Simulation summary

According to rev-vdW-DF2, *Ir(CH2CHCH2)(CO)3 → *Ir(CO)3 + *CH2CHCH2 on Ir(111) (CH2CHCH2 precoverage 3.1 nm⁻²) (1.61 nm² cell) (remark: this method missed its lab check on clean surfaces' barriers; the barrier may be far too high, as the path may not begin at the reactant's lowest pose; the clean surface was searched harder than the layer) has a transition-state destabilisation relative to the clean surface, both energies referenced to the gas (positive = less stable) of 1.05 eV.

According to RPBE//r²SCAN+rVV10, the removal of one surface atom as TiBr(g) on restructured C54 TiSi2(001) with 5.1 Br nm⁻² adsorbed on the initially bare surface (1.57 nm² cell) (remark: not checked against measurements; a rebuilt layer, which a real surface needn't reach; an upper bound) has a removal energy at the easiest site found, with any ligands taken from the surface of 5.26 eV.

At the RPBE//rev-vdW-DF2 level, the Al(CH3)2Cl* + CuI* → Al(CH3)2ClI* + Cu* reaction on the θ phase of CuAl2, (101) surface, Al/Cu-terminated (remark: only an estimate, as no saddle converged; further bonds break past the saddle) shows an activation energy relative to the separately adsorbed reactants of 0.62 eV.

According to r²SCAN, dissolved Ni in NbN in P-6m2 (rich limits set by the pure elements or spontaneous vacancies, ignoring other compounds) (remark: not checked against measurements) has an activation energy for interstitial diffusion at equilibrium under Nb-rich conditions, referenced to the most stable site of 6.24 eV and an activation energy for interstitial diffusion at equilibrium under N-rich conditions, referenced to the most stable site of 8.89 eV.

At the HSE06 on r²SCAN geometries level, anatase TiO2 (I41/amd) containing 1.8×10²¹ cm⁻³ substitutional Sb on Ti sites (6.25% site fraction) (periodic array of neutral dopants, at the undoped r2SCAN lattice, no spin-orbit coupling) (remark: not checked against measurements) shows a M_rms·V_cell for dopant scattering of electrons (q = 0.66 Å⁻¹, states 0.12 eV from Ec) of 52 eV Å³.

At the rev-vdW-DF2 level, the band of the O-H stretch of weakly hydrogen-bonded OH bonded to In and Zn (one mode per cell) at the reacting site after the step O-H* + O-SiH2(NHtBu)* → (O)2SiH2* + tBuNH2 (earlier: SiH2(NHtBu)2 binds at O-H and loses NHtBu as tBuNH2) on a-InGaZnO4 (6.9 OH/nm²) (1.2 nm² cell) (remark: such values missed their lab check in r2SCAN+rVV10; one small patch, and a learned potential made the glass; the product may have lower forms) shows a harmonic vibrational wavenumber ν̃ of 3532 cm⁻¹.

According to PBEsol on r²SCAN+rVV10 geometries, a free-standing (0001) film of 4 cation layers cut from hexagonal (P-3m1) La2O3 (indexed on a 3.9 × 3.9 × 6.1 Å cell, 2×2 cell, with 3 HCl taken up on each face per 53 Å² cell) (remark: not checked against measurements; the film left that phase as it relaxed, and what it became depends on the search; the phase may yet survive in DFT) has a slab energy in excess of the bulk crystal and free HCl at 0 K, divided by the total area of both surfaces of -1.068 J m-2, an energy with respect to hexagonal bulk (P-3m1) and isolated HCl molecules at 0 K of -445.2 meV per cation and an adsorption energy per HCl relative to the bare film (negative if favorable) of -2.070 eV.

At the rev-vdW-DF2 level, an ordered monolayer of the amine C4H11N (R-NH2 → RNH2*, R = butyl) on pristine (100) face of TiN (3.2 molecules per nm², 2 per cell) shows a number of tail bonds in the gauche conformation of 0 per cell, an avg. no. of bonds to substrate of 1 per molecule and an average length of the bonds between the molecule's nitrogen and surface titanium of 2.31 angstrom.

According to LAK on r²SCAN geometries, an In atom (bonded to 5 O; 2.98 Å from the defect) at an O vacancy with one H 3.6 Å away (charge -1; as H on metal; the missing O was bonded to 3 In and 1 Ga; the metals nearest to the vacant site are Ga at 1.3 Å, In at 1.7 Å, In at 2.6 Å, In at 2.6 Å and In at 3.7 Å) in amorphous In-Ga oxide (In:Ga = 3:1) (remark: such values missed their lab check, which had only other elements; a learned potential made the glass; metals trap two of the electrons, and in HSE06 such forms are almost never as stable as charge +1) has a ¹¹⁵In quadrupolar coupling constant C_Q of 371 MHz.

At the r²SCAN level, an O atom (bonded to 2 Ga and 1 Zn; 2.99 Å from the defect) at an O vacancy holding one H (charge -1; as H on metal; the missing O was bonded to 1 In, 2 Ga and 1 Zn; nearest metals Ga at 1.7 Å, Zn at 2.1 Å, In at 2.3 Å, Ga at 2.6 Å and Ga at 3.4 Å) in amorphous In-Ga-Zn-O (In:Ga:Zn = 1:4:1) (remark: not checked against measurements; a learned potential made the glass; metals trap two of the electrons, and in HSE06 such forms are almost never as stable as charge +1; includes a lasting rearrangement of the glass; without the cell's charged background, about 0.2 eV higher per unit of positive charge; with the core hole its sign may differ) shows an initial-state O 1s core-level binding energy shift relative to the O average in the defect-free film of -0.24 eV and an initial-state contribution to the O 1s binding energy shift, referenced to the same atom with no defect present of 0.01 eV.

At the r²SCAN level, C on S's site next to Re on Mo's site in 2H-MoS2 in P63/mmc (2H polytype, at the measured lattice, charge +1, Cs symmetry, local vibrational mode: the highest of 3) shows an ω_harm of 635 cm⁻¹ and a vibrational frequency in the harmonic approximation with the defect's C labelled as ¹³C rather than ¹²C of 612 cm⁻¹.

According to transition-state theory on r²SCAN+rVV10, a lone Mo adatom on stepped Re(0001) at the B step (triangular microfacet) (remark: this method missed its lab check on barriers) has a k_terrace per path for hopping (T = 25 °C) of 9.2e+06 s⁻¹, a k_terrace per path for hopping (T = 100 °C) of 1.1e+08 s⁻¹, a k_terrace per path for hopping (T = 250 °C) of 2e+09 s⁻¹ and a k_terrace per path for hopping (T = 400 °C) of 9.8e+09 s⁻¹.

At the r²SCAN level, the Ta_Hf-H_i associate in ordered Hf0.5Zr0.5O2 in Pc (net spin 1 μB at charge -1 and 0 μB at charge -2, in a metastable form at charge -1) (remark: such barriers missed their lab check, and real ones can be far lower) shows a classical activation energy for electron capture at charge -1, from the CC diagram of 0.05 eV and a Marcus barrier height for electron trapping at the defect with charge -1 of 0.05 eV.

At the r²SCAN on PBEsol geometries level, randomly distributed substitutional O on N sites in Ta2N in P-3m1 (6.1 per 100 lattice sites, or 18% of the N sites) shows an approximate relative contribution of nitrogen to the PDOS at EF of 4 % and an approximate relative contribution of oxygen to the PDOS at EF of 2 %.

At the ωB97M-V/SMD//B3LYP-D4 level, aqueous Si–N hydrolysis (cluster: SiF3-NHBH2, model for: SiBN, reagent: H2O, assisting species: H3PO4) (3 further explicit waters, etchant at 1 mol/L, associative path) (remark: this method missed its lab check; no saddle was found, so a constrained structure stands in for it) shows an electronic energy of TS1 (Si–O bond formation) relative to the isolated reactants of -9.4 kJ mol⁻¹.

According to r²SCAN, CdS in F-43m (in shear on (111) along [1-10], other stresses relaxed) has a stored elastic energy under 1.4% shear deformation of 0.2 meV atom⁻¹, a stored elastic energy under 3.5% shear deformation of 1.1 meV atom⁻¹, a stored elastic energy under 7% shear deformation of 4.5 meV atom⁻¹, a stored elastic energy under 10.5% shear deformation of 10.0 meV atom⁻¹, a stored elastic energy under 14% shear deformation of 17.4 meV atom⁻¹ and a stored elastic energy under 17.5% shear deformation of 26.5 meV atom⁻¹.

At the HSE06 level, O-vacancy defect near the interface of an amorphous HfO2 film on amorphous InGaZn4O7 (0.6 Å into the amorphous InGaZn4O7 from interface 1) (remark: one site in one model; one charge is only metastable; the defect moves or rebonds away from this site; a lower state of another sort isn't counted; a lower structure may be missing; this method missed its lab check) shows a thermodynamic transition level ε(+2/+1) relative to the valence band maximum of amorphous InGaZn4O7 of 3.78 eV.

At the ωB97M-V//ωB97X-D3(BJ) level, gaseous PdCpH (name: (cyclopentadienyl)hydridopalladium) (remark: not checked against measurements) shows a vertical ionization energy of 7.66 eV, an adiabatic ionization energy (AIE) including structural rearrangement of the cation of 6.32 eV, a vertical electron affinity EA_v of 0.99 eV and an adiabatic electron affinity (AEA) of 1.58 eV.

According to r²SCAN+rVV10, a bilayer of GaSe-type GaInSe2 (Se-Ga-In-Se from the bottom) in AbbA CbbC stacking (sites lettered from the bottom, anions in capitals) (remark: rough, as the fitted sliding curve is poor) has an interlayer C-mode frequency (rigid-layer approximation) of 12.7 cm⁻¹.

According to HSE06-D3(BJ)//r²SCAN+rVV10, the reaction Si3H8(g) + H* → SiH3* + Si2H6(g) (exchange with a surface group; the molecule's Si atom gives one of its own H atoms to the leaving group, and takes the surface's) at a surface Si atom at a step's edge on H/Si(001)-(2×1) with unrebonded SB-type steps (4.73 nm² cell) (remark: not checked against measurements) has a ΔE‡ (largest minimum-to-saddle-point energy rise) of 1.69 eV and an Ea,rev (largest minimum-to-saddle rise) of 1.73 eV.

According to rev-vdW-DF2, Si2H6_ad on the NiSi(111) facet terminated by both Ni and Si and already bearing PF3 at a surface density of 2.6 nm⁻² (1.16 nm² cell) (remark: this method missed its lab check on clean surfaces) has an Ead (negative = bound) of -0.39 eV.

At the r²SCAN+rVV10//rev-vdW-DF2 level, the reaction CH3O* → HCHO* + H* on Rh(100) (remark: the same calculation in rev-vdW-DF2 missed its lab check) shows a forward activation barrier from the adsorbed reactant of 0.47 eV.

At the HSE06 ΔSCF level, a Si atom (bonded to 1 H at 1.46 Å, 2 O at 1.61 to 1.66 Å and 1 N at 1.73 Å; bonded to the added H; 1.8 Å into the amorphous SiO2 from the interface at the Si face (0001) of 4H-SiC) at an O vacancy with added 2 H (charge +2; 1.3 Å into the amorphous SiO2 from the interface at the Si face (0001) of 4H-SiC) in a stack of nitrided SiO2 on the (0001) and (000-1) faces of 4H-SiC (remark: atoms' shifts narrowly missed their lab check; one small model of the interface; the frozen core made Si's shifts 12% too large in test molecules; includes this model's interface dipole) shows a Si 2p XPS chemical shift from the mean binding energy in the defect-free 4H-SiC interior of 1.90 eV.

According to r²SCAN ΔSCF, the V_O-V_Sc associate in cubic Sc2O3 in Ia-3 (charge -3, on the Sc site with 6 O at 2.12 Å, atom: Sc with 5 O at 2.07 to 2.23 Å, 2.0 Å from the defect) (remark: such values missed their lab check, which had only other elements) has a Sc 2p core-level shift relative to the same site in the perfect crystal of -1.93 eV, a Sc 2p core-level shift with respect to the site-averaged pristine bulk value of -1.95 eV, an initial-state contribution to the Sc 2p core-level shift relative to the same site in the perfect crystal of -0.83 eV and a final-state term of the Sc 2p CLS (referenced to the equivalent site in the defect-free bulk) of -1.10 eV.